{"formula": "hafnium mononitride (HfN)", "sg": "P63/mmc", "xc": "r2SCAN", "ρ [g/cm^3]": 13.75, "ΔE vs. competing phases [meV atom⁻¹]": -61, "atomization energy per atom [eV atom⁻¹]": 7.49, "density of states at the Fermi level [per eV per atom]": 0.10, "lab value": "HfN (Fm-3m): density 13.8 g/cm³; HfN (NaCl type, Fm-3m): cohesive energy 8.03 eV per atom"}
{"formula": "rutile magnesium fluoride", "xc": "r2SCAN", "ρ [g/cm^3]": 3.18, "ΔE vs. competing phases [meV atom⁻¹]": -3803, "atomization energy per atom [eV atom⁻¹]": 4.99, "lab value": "density 3.15 g/cm³ (sellaite, 298 K), cohesive energy 5.08 eV per atom"}
{"formula": "Ca3LaCr2Ti2O12", "sg": "P1", "xc": "r²SCAN+U", "ρ [g/cm^3]": 4.83, "ΔE vs. competing phases [meV atom⁻¹]": 14}
{"formula": "Pd2AuTe6", "sg": "C2/m", "xc": "rev-vdW-DF2", "ρ [g/cm^3]": 8.61, "ΔE vs. competing phases [meV atom⁻¹]": 7, "density of states at the Fermi level [per eV per atom]": 0.60}
{"formula": "CrSiS3", "sg": "R-3", "xc": "r²SCAN+rVV10", "ρ [g/cm^3]": 3.11, "ΔE vs. competing phases [meV atom⁻¹]": 24, "atomization energy per atom [eV atom⁻¹]": 4.39}
{"formula": "Ag2CuSbTe4", "sg": "I-42m", "xc": "r²SCAN+rVV10", "ρ [g/cm^3]": 6.16, "ΔE vs. competing phases [meV atom⁻¹]": 78, "atomization energy per atom [eV atom⁻¹]": 2.92, "density of states at the Fermi level [per eV per atom]": 0.32}
{"formula": "ScPdAl", "sg": "P-62m", "xc": "r2SCAN", "ρ [g/cm^3]": 5.65, "ΔE vs. competing phases [meV atom⁻¹]": 16, "atomization energy per atom [eV atom⁻¹]": 4.78, "density of states at the Fermi level [per eV per atom]": 0.69}
{"formula": "Ti3Re", "sg": "Fm-3m", "xc": "r2SCAN", "ρ [g/cm^3]": 8.57, "ΔE vs. competing phases [meV atom⁻¹]": 39, "atomization energy per atom [eV atom⁻¹]": 5.63, "density of states at the Fermi level [per eV per atom]": 1.07}
{"formula": "Bi2MnScO6", "sg": "C2/c", "xc": "r²SCAN+U", "ρ [g/cm^3]": 7.80, "ΔE vs. competing phases [meV atom⁻¹]": 33}
{"formula": "Ca3SnSe4", "sg": "P4/mmm", "xc": "r2SCAN", "ρ [g/cm^3]": 4.34, "ΔE vs. competing phases [meV atom⁻¹]": 22, "atomization energy per atom [eV atom⁻¹]": 4.29}
{"formula": "LaZnC", "sg": "C2/m", "xc": "r2SCAN", "ρ [g/cm^3]": 5.89, "ΔE vs. competing phases [meV atom⁻¹]": 25, "atomization energy per atom [eV atom⁻¹]": 4.67, "density of states at the Fermi level [per eV per atom]": 0.84}
{"formula": "MgAs2", "sg": "C2/m", "xc": "r²SCAN+rVV10", "ρ [g/cm^3]": 4.70, "ΔE vs. competing phases [meV atom⁻¹]": 348, "atomization energy per atom [eV atom⁻¹]": 2.76, "density of states at the Fermi level [per eV per atom]": 0.31}
{"formula": "La3ScO6", "sg": "R-3", "xc": "r2SCAN", "ρ [g/cm^3]": 5.61, "ΔE vs. competing phases [meV atom⁻¹]": 44, "atomization energy per atom [eV atom⁻¹]": 7.00}
{"formula": "MnAl4", "sg": "I4/m", "xc": "r2SCAN", "ρ [g/cm^3]": 3.65, "ΔE vs. competing phases [meV atom⁻¹]": 36, "atomization energy per atom [eV atom⁻¹]": 3.67, "density of states at the Fermi level [per eV per atom]": 0.44, "lab value": "MnAl4 (phase not stated): density 3.624 g/cm³ (X-ray)"}
{"formula": "HfAl", "sg": "P4/mmm", "xc": "r2SCAN", "ρ [g/cm^3]": 9.16, "ΔE vs. competing phases [meV atom⁻¹]": 85, "density of states at the Fermi level [per eV per atom]": 0.65, "lab value": "HfAl (Bf type, Cmcm): density 8.97 g/cm³ (powder, directly measured density)"}
{"formula": "Sr2La2O5", "sg": "Cmce", "xc": "r²SCAN+rVV10", "ρ [g/cm^3]": 6.24, "ΔE vs. competing phases [meV atom⁻¹]": 52, "atomization energy per atom [eV atom⁻¹]": 6.33}
{"formula": "NaAsS2", "sg": "P21/c", "xc": "r²SCAN+rVV10", "ρ [g/cm^3]": 2.96, "ΔE vs. competing phases [meV atom⁻¹]": -43, "atomization energy per atom [eV atom⁻¹]": 3.30, "lab value": "density 2.86 g/cm³ (monoclinic, directly measured density)"}
{"formula": "FeCo4Al3", "sg": "Im-3m", "xc": "r2SCAN", "ρ [g/cm^3]": 6.85, "ΔE vs. competing phases [meV atom⁻¹]": 36, "atomization energy per atom [eV atom⁻¹]": 4.72, "density of states at the Fermi level [per eV per atom]": 0.37}
{"formula": "calcium gallate (CaGa2O4)", "sg": "P21", "xc": "r²SCAN+rVV10", "ρ [g/cm^3]": 4.40, "ΔE vs. competing phases [meV atom⁻¹]": 39, "atomization energy per atom [eV atom⁻¹]": 5.30}
{"formula": "Ti5Ge3", "sg": "P63/mcm", "xc": "r2SCAN", "ρ [g/cm^3]": 5.92, "ΔE vs. competing phases [meV atom⁻¹]": -44, "atomization energy per atom [eV atom⁻¹]": 5.13, "density of states at the Fermi level [per eV per atom]": 0.55}
{"formula": "Ag2HgSnTe4", "sg": "I-42m", "xc": "r2SCAN", "ρ [g/cm^3]": 6.38, "ΔE vs. competing phases [meV atom⁻¹]": -9, "atomization energy per atom [eV atom⁻¹]": 2.50, "density of states at the Fermi level [per eV per atom]": 0.01}
{"formula": "Ti2MoIr", "sg": "Fm-3m", "xc": "r2SCAN", "ρ [g/cm^3]": 10.59, "ΔE vs. competing phases [meV atom⁻¹]": -30, "atomization energy per atom [eV atom⁻¹]": 6.21, "density of states at the Fermi level [per eV per atom]": 0.94}
{"formula": "WRh2Zn", "sg": "Fm-3m", "xc": "PBEsol", "ρ [g/cm^3]": 13.42, "ΔE vs. competing phases [meV atom⁻¹]": 256, "density of states at the Fermi level [per eV per atom]": 1.21}
{"formula": "SrCaNi(PO4)2", "sg": "P-1", "xc": "r²SCAN+U", "ρ [g/cm^3]": 3.86, "ΔE vs. competing phases [meV atom⁻¹]": 22}
{"formula": "BaB2S4", "sg": "Cc", "xc": "r2SCAN", "ρ [g/cm^3]": 3.15, "ΔE vs. competing phases [meV atom⁻¹]": -36, "atomization energy per atom [eV atom⁻¹]": 4.90}
{"formula": "Fe3GaAl", "sg": "R-3m", "xc": "r2SCAN", "ρ [g/cm^3]": 6.43, "ΔE vs. competing phases [meV atom⁻¹]": 110, "atomization energy per atom [eV atom⁻¹]": 4.16, "density of states at the Fermi level [per eV per atom]": 0.47}
{"formula": "hexagonal vanadium disilicide", "xc": "r2SCAN", "ρ [g/cm^3]": 4.75, "ΔE vs. competing phases [meV atom⁻¹]": -115, "atomization energy per atom [eV atom⁻¹]": 5.13, "density of states at the Fermi level [per eV per atom]": 0.52, "lab value": "density 4.63 g/cm³ (C40)"}
{"formula": "Bi2O3", "sg": "P-421c", "xc": "r2SCAN", "ρ [g/cm^3]": 8.91, "ΔE vs. competing phases [meV atom⁻¹]": 8, "atomization energy per atom [eV atom⁻¹]": 3.89, "lab value": "density 9.14 g/cm³ (β, tetragonal); Bi2O3 (P21/c): cohesive energy 1735.6 kJ/mol (298.15 K, enthalpy of atomisation at 298 K)"}
{"formula": "Sc2Pt4Al3", "sg": "Cmce", "xc": "r2SCAN", "ρ [g/cm^3]": 10.62, "ΔE vs. competing phases [meV atom⁻¹]": 31, "atomization energy per atom [eV atom⁻¹]": 5.82, "density of states at the Fermi level [per eV per atom]": 0.41}
{"formula": "PrNiSb", "sg": "P63/mmc", "xc": "r2SCAN", "ρ [g/cm^3]": 7.70, "ΔE vs. competing phases [meV atom⁻¹]": 51, "density of states at the Fermi level [per eV per atom]": 0.44}
{"formula": "Ba4Nb3O10", "sg": "I4/mmm", "xc": "r2SCAN", "ρ [g/cm^3]": 6.54, "ΔE vs. competing phases [meV atom⁻¹]": 0, "atomization energy per atom [eV atom⁻¹]": 6.37, "density of states at the Fermi level [per eV per atom]": 0.26}
{"formula": "LiAu2Ga2", "sg": "Pmmn", "xc": "r²SCAN+rVV10", "ρ [g/cm^3]": 10.50, "ΔE vs. competing phases [meV atom⁻¹]": 28, "atomization energy per atom [eV atom⁻¹]": 3.40, "density of states at the Fermi level [per eV per atom]": 0.32}